At the PBE0-D3(BJ) on r2SCAN+rVV10 geometries level, the reaction Mg-O + HCl → Mg-Cl + H-O of one molecule with one Mg-O bond in a-MgSiO3 (at one 1.92 Å bond picked as typical, with the attacked Mg bonded to 6 O, and the leaving O to 1 Si and 2 Mg at angles of 127° and 128° to the bond) (remark: a learned potential made the glass; the molecule falls apart with no barrier) shows a computed zone-center band gap of the reacted supercell of 6.45 eV. According to harmonic transition-state theory on RPBE//rev-vdW-DF2, CH3C(CH)(CH2)NH2(ads) → CH3C(C)(CH2)NH2(ads) + H(ads) on the Pt(111) surface has a log10 of the forward rate constant in s⁻¹ at 200 °C of 6.0, a log10 of the forward rate constant in s⁻¹ at 300 °C of 7.3, a log10 of the forward rate constant in s⁻¹ at 400 °C of 8.3 and a common logarithm of the rate constant of the back reaction in s⁻¹ per site, at 300 °C and unit coverages of 6.5. At the r2SCAN+rVV10//rev-vdW-DF2 level, the surface reaction Si2H6_ads → SiH3SiH2_ads + H_ads on Ru(0001) with 11.8 × 10¹⁴ cm⁻² of preadsorbed F (1.02 nm² cell) (remark: the same calculation in rev-vdW-DF2 missed its lab check on clean surfaces' barriers; an adsorbed state may be short-lived; the barrier may be too high, as the path starts above the reactants' lowest state; an earlier saddle may be higher) shows a reverse activation barrier from the separately adsorbed products of 0.66 eV. According to PBEsol ΔSCF on r2SCAN+rVV10 geometries, a Hf atom (in C7H12HfNO; bonded to N, O and 5 C, and to 2 O of the surface) of the adsorbed product of the step O-Hf(C5H5)(NMe2)2* + H2O → O-Hf(C5H5)(NMe2)(OH)* + HNMe2 (earlier: HfCp(NMe2)3 binds at O-H and loses NMe2 as HNMe2) on amorphous HfO2 with 6.7 OH groups/nm² (coverage 0.84 per nm²) (remark: its lab check passed, but had no case like this; one small patch, and a learned potential made the glass; the product may have lower forms; less sure for a transition metal in a compound) has an EB(Hf 4f7/2) − EB(substrate Hf 4f7/2) of -0.11 eV. According to collision-limit rate theory on PW6B95-D3(BJ)//ωB97X-D3(BJ), the exchange reaction HfH3F(g) + BH3(g) → HfH4(g) + BH2F(g) (remark: not checked against measurements; no saddle was found, and the real rate may be far lower; the pair may be trapped as a complex) has a log10 k∞ at 100 °C (upper limit, k∞ in cm³ molecule⁻¹ s⁻¹) of -23.4, a log10 k∞ at 200 °C (upper limit, k∞ in cm³ molecule⁻¹ s⁻¹) of -20.4, a log10 k∞ at 300 °C (upper limit, k∞ in cm³ molecule⁻¹ s⁻¹) of -18.4 and a log10 k∞ at 400 °C (upper limit, k∞ in cm³ molecule⁻¹ s⁻¹) of -17.1. According to r2SCAN on r2SCAN+rVV10 geometries, a surface O atom (bonded to H and Zr, and to Hf of the adsorbate; donating an H bond to O; 0.9 Å above the adsorbate-free surface's top heavy atom) beside reacted HfCp2Cl2 (split into C10H10ClHf (on O) and Cl (on Zr)) on hydroxylated (-111) face of monoclinic-phase ZrO2 bearing 4.5 bridging OH groups per square nanometer (coverage 0.75 per nm²) (remark: other products may be lower) has a ground-state Bader charge of O of -1.33 e and an O Bader charge (core-hole state, incl. hole charge) of -0.85 e. At the r2SCAN+rVV10 level, the etch step (*N)2(*NH)Si(NH2) + HF(g) + NH3(g) → (*N)(*NH)SiF(NH2) + *NH + NH3(g) (HF breaking the Si-N back bond (to *N), with NH3 as the proton's relay) on a-Si3N4 with 4.3 NH2/nm² and 4.3 NH/nm² (at the Si that starts bonded to N at 1.71, N at 1.71, N at 1.81 and N at 1.85 Å, whose 1.81 Å bond breaks, 1.16 nm² cell) (remark: one patch of a glass that a learned potential made; one site of one small amorphous model; the surface is metastable, as it has a lower form) shows a computed initial thin-slab band gap including surface states of 3.74 eV. At the rev-vdW-DF2 level, solid Pd(C7H5O2)2 (C7H5O2 has SMILES O=c1cccccc1[O-]) (molecular crystal, space group P21/c, 4 formula units per primitive cell) (remark: this method missed its lab check on differences between like compounds) shows a zero-point energy difference (gas − solid) of -3.4 kJ mol⁻¹. At the ωB97X-D3(BJ) level, gaseous Hf(NHtBu)(OMe)3 (name: (tert-butylamido)trimethoxohafnium) shows a widest angle at hafnium between two Hf–O bonds of 111 deg. According to HSE06 on r2SCAN geometries, an O atom (bonded to 3 Ga; 3.02 Å from the defect) at interstitial H (charge +1; as a hydroxyl; nearest metals Ga at 2.4 Å, Ga at 2.4 Å, Ga at 2.8 Å, Zn at 2.9 Å and Ga at 3.0 Å) in amorphous In-Ga-Zn oxide (In:Ga:Zn = 1:4:1) (remark: such values missed their lab check; a learned potential made the glass; the sign means little, as η is near 1) has a ¹⁷O NMR quadrupolar coupling parameter C_Q of 3.42 MHz. According to r2SCAN with a full core hole, an O atom (neighbours Zn at 2.11 Å (which has 4 O), In at 2.14 Å (6 O), In at 2.23 Å (5 O), In at 2.26 Å (5 O)) in a-In-Zn-O (cation ratio In:Zn = 1:1) (defect-free, quenched sample 7, 1 eV broadening, energy scale calibrated to ZnO's measured peak) (remark: not checked against measurements; a learned potential made the glass) has a X-ray absorption cross-section σ at O K-edge peak 1 of 3 of 1.07 Mb, an oxygen K-edge photoabsorption cross section at peak 2 of 3 of 0.69 Mb and an oxygen K-edge X-ray absorption cross section at peak 3 of 3 of 0.45 Mb. According to r2SCAN meta-GGA, the 48 Zn atoms in a-In-Zn-O (cation ratio In:Zn = 1:2) (defect-free, quenched sample 6) (remark: not checked against measurements; a learned potential made the glass) has an initial-state contribution to the zinc 1s binding-energy shift, averaged over the 42 atoms bonded to 4 O and referenced to the average of all zinc atoms of 0.01 eV and an initial-state contribution to the zinc 1s binding-energy shift, averaged over the 6 atoms bonded to 5 O and referenced to the average of all zinc atoms of -0.07 eV.